Calculated properties

formula & symmetry & case & theory & remark & result \\
\hline
cubic Y$_2$O$_3$ & #206 & substitutional Ca impurity at the Y site paired with a substitutional F impurity at the O site (CaY–FO), lowest-energy configuration for each charge state & HSE06 hybrid DFT & not checked against measurements & relaxation volume of the defect with charge 0 2.7 Å³; lowest (most negative or least positive) strain derivative of the formation energy among defect orientations, (001) biaxial tension, q = 0 -35 meV/%; largest (most positive or least negative) strain derivative of the formation energy among defect orientations, (001) biaxial tension, q = 0 -19 meV/%; minimum ∂E$_{form}$/∂ε over orientations, uniaxial tension along [110] with lateral relaxation, charge state 0 -15 meV/%; dE_f/dε for uniaxial stress ∥ [110] (ε > 0 in tension, q = 0, max. over orientations) -4 meV/% \\
Mg1 O1 & - & substitutional B impurity at the Mg site paired with a substitutional Na impurity at the Mg site (BMg–NaMg), lowest-energy configuration for each charge state & HSE06 hybrid DFT & not checked against measurements & relaxation volume of the defect with charge 0 6.6 Å³; lowest (most negative or least positive) strain derivative of the formation energy among defect orientations, (001) biaxial tension, q = 0 -100 meV/%; largest (most positive or least negative) strain derivative of the formation energy among defect orientations, (001) biaxial tension, q = 0 -80 meV/%; minimum ∂E$_{form}$/∂ε over orientations, uniaxial tension along [110] with lateral relaxation, charge state 0 -76 meV/%; dE_f/dε for uniaxial stress ∥ [110] (ε > 0 in tension, q = 0, max. over orientations) 0 meV/% \\
Se1 Zn1 & - & substitutional N impurity at the Se site paired with the H interstitial ($\mathrm{N_{Se}}$–$\mathrm{H_{i}}$), lowest-energy configuration for each charge state & r2SCAN meta-GGA & not checked against measurements & relaxation volume of the defect with charge 0 -11.5 Å³; biaxial strain coefficient of the formation energy, (001) plane, tensile strain positive, charge state q = 0 39 meV/%; minimum ∂E$_{form}$/∂ε over orientations, uniaxial tension along [110] with lateral relaxation, charge state 0 1 meV/%; dE_f/dε for uniaxial stress ∥ [110] (ε > 0 in tension, q = 0, max. over orientations) 38 meV/% \\
zinc-blende InP & F-43m & Be on In's site, in its lowest form at each charge & r2SCAN meta-GGA & - & relaxation volume for q = -1, E$_F$ at the VBM -25.5 Å³; Ω$_{rel}$ for q = -1 with E$_F$ at the conduction-band minimum -39.2 Å³; change in formation energy per unit tensile biaxial strain in the (001) plane for charge state -1 with the Fermi level at the valence band maximum 99 meV/%; strain coefficient of the formation energy for uniaxial stress along [110], tension positive, charge state q = -1, E$_F$ = VBM 49 meV/% \\